First-principles data

LAK ΔSCF on r2SCAN geometries run on a-InGaZnO₄ (low density, 5.53 g/cc), O atom (neighbours Zn at 1.98 Å (which has 5 O), Zn at 1.99 Å (4 O), Zn at 2.04 Å (4 O), In at 2.05 Å (5 O)), no defects, quench #8 (remark: not checked against measurements; a learned potential made the glass) finished: O 1s chemical shift in binding energy, referenced to the average of all O sites in the defect-free film = -0.06 eV
PBEsol ΔSCF on r2SCAN+rVV10 geometries run on α-quartz SiO2(0001) with 9.7 geminal silanols per nm², O atom (bonded to Mo) of intact adsorbed MoOCl4, coverage 0.70 per nm² (remark: not checked against measurements; less sure, as electrons probably drifted into a level that the hole pulls down) finished: O 1s binding energy minus that of O bonded to Mo in gaseous MoOCl₄ = -1.06 eV
r2SCAN ΔSCF on r2SCAN+rVV10 geometries run on hydroxylated monoclinic HfO2(-111), with 2.3 terminal OH and 2.3 bridging OH per nm², O atom (bonded to C and Si; accepting an H bond from O) of intact adsorbed (3-aminopropyl)triethoxysilane, coverage 0.76 per nm² (remark: not checked against measurements; partly dissociated, with a bond stretched by over 18%; a bond of the surface opens) finished: core-level O 1s binding-energy shift (relative to O bonded to C and Si in gaseous APTES) = -0.36 eV, initial-state part of the O 1s shift (relative to O bonded to C and Si in gaseous APTES) = 0.79 eV, final-state (screening) part of the O 1s shift (relative to O bonded to C and Si in gaseous APTES) = -1.15 eV